DFT results

| formula | symmetry | case | functional | result |
|---|---|---|---|---|
| intermetallic TaPd | P4/nmm | Li on the Pd site, 1-in-16 replacement | r2SCAN | lattice parameter a 3.280 Å; cell length c 6.074 Å; ⟨d⟩ from the doped site to its 14 NNs 2.918 Å; relative variation of the volume per atom -0.344 % |
| hafnium zirconium tantalum nitride Hf3Zr4TaN8 | R-3m | Sc on the Zr site (site 1 of 2), 1-in-8 replacement | r2SCAN | lattice parameter a 6.406 Å; cell length c 15.72 Å; ⟨d⟩ from the doped site to its 6 NNs 2.280 Å; relative variation of the volume per atom -0.395 % |
| magnesium molybdenum nitride MgMoN2 | P63/mmc | Sn on the Mo site, 1-in-8 replacement | r2SCAN | lattice parameter a 2.943 Å; cell length c 10.52 Å; ⟨d⟩ from the doped site to its 6 NNs 2.178 Å; relative variation of the volume per atom 2.242 % |
| intermetallic Au8Ag3Ga2 | Cmmm | - | r2SCAN | lattice parameter a 7.832 Å; b lattice parameter 15.58 Å; cell length c 4.005 Å |
| magnesium cadmium zinc selenide MgCd6ZnSe8 | P-42m | Sb on the Se site (next to 3 Cd and 1 Mg), 1-in-16 replacement | r2SCAN | lattice parameter a 6.027 Å; cell length c 12.35 Å; ⟨d⟩ from the doped site to its 4 NNs 2.770 Å; relative variation of the volume per atom 1.261 % |
| AuCoS2 | P63/mmc | - | r2SCAN | lattice parameter a 3.356 Å; cell length c 13.81 Å; ρ 7.886 g/cm³; average distance from each atom to its closest neighbor 2.264 Å; minimum distance between any two atoms 2.248 Å |
| ordered Sn0.1875Ge0.4375Si0.375 | Cm | - | r2SCAN | lattice parameter a 26.72 Å; b lattice parameter 4.064 Å; cell length c 7.053 Å |
| intermetallic Rh2Ga5 | P-1 | - | r2SCAN | lattice parameter a 4.752 Å; b lattice parameter 6.953 Å; cell length c 7.358 Å |
| strontium ruthenium cobalt silicide Sr2RuCoSi2 | P-4m2 | - | r2SCAN | lattice parameter a 4.076 Å; cell length c 8.792 Å |
| yttrium zirconium oxide Y4Zr3O12 | P-1 | - | r2SCAN | lattice parameter a 6.323 Å; b lattice parameter 6.372 Å; cell length c 6.551 Å; ρ 5.409 g/cm³; average distance from each atom to its closest neighbor 2.120 Å; mean nearest-neighbour (NN) distance of zirconium for a coordination number of 6 2.121 Å |
| intermetallic TiCu6Al6 | C2/m | Ge on the Al site (site 2 of 3), 1-in-12 replacement | r2SCAN | lattice parameter a 9.753 Å; b lattice parameter 8.411 Å; cell length c 5.009 Å; ⟨d⟩ from the doped site to its 14 NNs 2.814 Å; relative variation of the volume per atom 0.221 % |
| CoPtGeSi | Pmc21 | - | r2SCAN | lattice parameter a 3.460 Å; b lattice parameter 5.991 Å; cell length c 5.340 Å |